Computed values

- amorphous gallium-zinc oxide (1:1 Ga:Zn), Ga atom (bonded to 4 O at 1.79 to 1.85 Å), non-defective cell, melt-quench realization 2: r2SCAN (remark: such values missed their lab check; a learned potential made the glass) quadrupole coupling C_Q of ⁷¹Ga -15.8 MHz, field-gradient asymmetry η 0.71
- low-density a-InGaZnO$_4$ model with ρ = 4.75 g·cm⁻³, Ga atom (bonded to 4 O; 2.95 Å from the defect) at interstitial H (charge -1; as a hydroxyl; nearest metals Ga at 2.4 Å, Zn at 2.7 Å, In at 2.7 Å, In at 2.9 Å and Ga at 2.9 Å): LAK on r2SCAN geometries (remark: such values missed their lab check; a learned potential made the glass; it may ionize in a larger cell; metals trap two of the electrons, and in HSE06 such forms are almost never as stable as charge +1) quadrupole coupling C_Q of ⁷¹Ga 20.1 MHz
- amorphous In-Ga-Zn oxide (In:Ga:Zn = 1:3:2), Ga atom (bonded to 4 O and 1 H; to 4 O without the defect; 1.96 Å from the defect) at an O vacancy holding one H (charge -1; as H on metal; the missing O was bonded to 2 Ga and 1 Zn; nearest metals Zn at 1.9 Å, Ga at 2.0 Å, Ga at 2.7 Å, Ga at 3.2 Å and In at 3.4 Å): HSE06 on r2SCAN geometries (remark: such values missed their lab check; a learned potential made the glass; metals trap two of the electrons, and in HSE06 such forms are almost never as stable as charge +1) quadrupole coupling C_Q of ⁷¹Ga -19.4 MHz
- amorphous gallium-zinc oxide (2:1 Ga:Zn), Ga atom (bonded to 4 O; 3.69 Å from the defect) at an O vacancy holding one H (charge +1; as H on metal; the missing O was bonded to 3 Ga; nearest metals Ga at 1.8 Å, Ga at 2.0 Å, Ga at 2.3 Å, Zn at 3.2 Å and Ga at 3.3 Å): HSE06 on r2SCAN geometries (remark: such values missed their lab check; a learned potential made the glass; the sign means little, as η is near 1) quadrupole coupling C_Q of ⁷¹Ga -11.1 MHz
- amorphous gallium-zinc oxide (1:2 Ga:Zn), Ga atom (bonded to 4 O at 1.80 to 1.91 Å), non-defective cell, melt-quench realization 2: LAK on r2SCAN geometries (remark: such values missed their lab check; a learned potential made the glass) quadrupole coupling C_Q of ⁷¹Ga -19.0 MHz
- amorphous In-Ga oxide (In:Ga = 1:5), Ga atom (bonded to 5 O at 1.81 to 2.30 Å), defect-free, quenched sample 1: HSE06 on r2SCAN geometries (remark: such values missed their lab check; a learned potential made the glass) quadrupole coupling C_Q of ⁷¹Ga -27.9 MHz
- amorphous indium-gallium oxide (3:1 In:Ga), Ga atom (bonded to 4 O at 1.78 to 1.88 Å), non-defective cell, melt-quench realization 3: r2SCAN with semicore states (remark: such values missed their lab check; a learned potential made the glass; the sign means little, as η is near 1) quadrupole coupling C_Q of ⁷¹Ga 19.9 MHz
- amorphous In-Ga-Zn oxide (In:Ga:Zn = 3:1:1), Ga atom (bonded to 4 O at 1.83 to 1.89 Å) (the higher in coupling of 2 such), defect-free, quenched sample 1: HSE06 on r2SCAN geometries (remark: such values missed their lab check; a learned potential made the glass) quadrupole coupling C_Q of ⁷¹Ga 23.1 MHz
- a-InGaZnO (In:Ga:Zn = 4:2:3), Ga atom (bonded to 4 O at 1.82 to 1.88 Å), non-defective cell, melt-quench realization 4: LAK on r2SCAN geometries (remark: such values missed their lab check; a learned potential made the glass) quadrupole coupling C_Q of ⁷¹Ga -14.2 MHz
- a-InGaZnO (In:Ga:Zn = 10:1:1), Ga atom (bonded to 4 O; 2.62 Å from the defect) at interstitial H (charge +1; as a hydroxyl; nearest metals Zn at 2.4 Å, In at 2.6 Å, Ga at 2.6 Å, In at 2.7 Å and In at 2.8 Å): r2SCAN (remark: such values missed their lab check; a learned potential made the glass) quadrupole coupling C_Q of ⁷¹Ga 11.8 MHz, field-gradient asymmetry η 0.89
- amorphous form of Ga$_2$O$_3$, Ga atom (bonded to 5 O at 1.89 to 1.99 Å), non-defective cell, melt-quench realization 2: HSE06 on r2SCAN geometries (remark: such values missed their lab check; a learned potential made the glass) quadrupole coupling C_Q of ⁷¹Ga 14.3 MHz
- amorphous In-Ga-Zn oxide (In:Ga:Zn = 2:2:1), Ga atom (bonded to 4 O; 3.45 Å from the defect) at interstitial H (charge -1; as a hydroxyl; nearest metals Ga at 2.7 Å, In at 2.7 Å, In at 2.8 Å, In at 2.9 Å and In at 3.1 Å): LAK on r2SCAN geometries (remark: such values missed their lab check; a learned potential made the glass; metals trap two of the electrons, and in HSE06 such forms are almost never as stable as charge +1; the sign means little, as η is near 1) quadrupole coupling C_Q of ⁷¹Ga 16.4 MHz
- amorphous In-Ga-Zn oxide (In:Ga:Zn = 2:3:1), Ga atom (bonded to 4 O at 1.79 to 1.88 Å) (the lower in coupling of 2 such), defect-free, quenched sample 2: r2SCAN with semicore states (remark: such values missed their lab check; a learned potential made the glass) quadrupole coupling C_Q of ⁷¹Ga -25.2 MHz
- amorphous indium-gallium oxide (1:2 In:Ga), Ga atom (bonded to 5 O; 3.48 Å from the defect) at an O vacancy holding two H (charge +2; as one H on metal and a hydroxyl; the missing O was bonded to 1 In and 2 Ga; nearest metals Ga at 1.8 Å, In at 2.1 Å, Ga at 2.2 Å, In at 3.3 Å and Ga at 3.6 Å): r2SCAN (remark: such values missed their lab check; a learned potential made the glass; the structure isn't a minimum in HSE06) quadrupole coupling C_Q of ⁷¹Ga -10.4 MHz, field-gradient asymmetry η 0.79
- amorphous In-Ga-Zn oxide (In:Ga:Zn = 2:1:1), Ga atom (bonded to 4 O; 3.85 Å from the defect) at an O vacancy (charge +2; the missing O was bonded to 3 In and 1 Zn; nearest metals Zn at 2.1 Å, In at 2.2 Å, In at 2.8 Å, In at 2.9 Å and Ga at 3.1 Å): r2SCAN (remark: such values missed their lab check; a learned potential made the glass; includes a lasting rearrangement of the glass) quadrupole coupling C_Q of ⁷¹Ga 14.0 MHz, field-gradient asymmetry η 0.45
- amorphous gallium-zinc oxide (5:1 Ga:Zn), Ga atom (bonded to 4 O; 3.99 Å from the defect) at interstitial H (charge -1; as a hydroxyl; nearest metals Zn at 2.4 Å, Ga at 2.4 Å, Ga at 2.9 Å, Ga at 3.1 Å and Ga at 3.6 Å): HSE06 on r2SCAN geometries (remark: such values missed their lab check; a learned potential made the glass; metals trap two of the electrons, and in HSE06 such forms are almost never as stable as charge +1; includes a lasting rearrangement of the glass) quadrupole coupling C_Q of ⁷¹Ga -19.4 MHz
- a-InGaZnO (In:Ga:Zn = 1:1:4), Ga atom (bonded to 4 O; 2.50 Å from the defect) at interstitial H (charge -1; as a hydroxyl; nearest metals Ga at 2.5 Å, Zn at 2.6 Å, Zn at 2.6 Å, In at 2.6 Å and Zn at 2.7 Å): HSE06 on r2SCAN geometries (remark: such values missed their lab check; a learned potential made the glass; it may ionize in a larger cell; metals trap two of the electrons, and in HSE06 such forms are almost never as stable as charge +1) quadrupole coupling C_Q of ⁷¹Ga -6.2 MHz
- a-InGaZnO (In:Ga:Zn = 2:1:2), Ga atom (bonded to 4 O at 1.83 to 1.87 Å), non-defective cell, melt-quench realization 3: LAK on r2SCAN geometries (remark: such values missed their lab check; a learned potential made the glass; the sign means little, as η is near 1) quadrupole coupling C_Q of ⁷¹Ga -9.0 MHz
- amorphous In-Ga-Zn oxide (In:Ga:Zn = 1:2:1), Ga atom (bonded to 4 O; to 5 O without the defect; 3.65 Å from the defect) at interstitial H (charge -1; as a hydroxyl; nearest metals Ga at 2.4 Å, In at 2.5 Å, Ga at 2.8 Å, Ga at 2.9 Å and In at 3.0 Å): r2SCAN (remark: such values missed their lab check; a learned potential made the glass; it may ionize in a larger cell; metals trap two of the electrons, and in HSE06 such forms are almost never as stable as charge +1; includes a lasting rearrangement of the glass) quadrupole coupling C_Q of ⁷¹Ga -20.0 MHz, field-gradient asymmetry η 0.53
- amorphous In-Ga-Zn oxide (In:Ga:Zn = 1:3:6), Ga atom (with a share of the trapped electrons; neighbours O at 1.82, 1.88 and 1.93 Å; nearest metal Ga at 2.35 Å; 4.18 Å from the defect) at interstitial H (charge -1; as a hydroxyl; nearest metals Zn at 2.3 Å, Zn at 2.4 Å, Ga at 2.4 Å, Zn at 2.7 Å and Zn at 2.9 Å): LAK on r2SCAN geometries (remark: such values missed their lab check; a learned potential made the glass; metals trap two of the electrons, and in HSE06 such forms are almost never as stable as charge +1) quadrupole coupling C_Q of ⁷¹Ga -23.4 MHz, field-gradient asymmetry η 0.80
- a-InGaZnO (In:Ga:Zn = 1:4:1), Ga atom (bonded to 4 O at 1.82 to 1.90 Å) (the 3rd highest in coupling of 3 such), non-defective cell, melt-quench realization 1: r2SCAN with semicore states (remark: such values missed their lab check; a learned potential made the glass) quadrupole coupling C_Q of ⁷¹Ga -18.8 MHz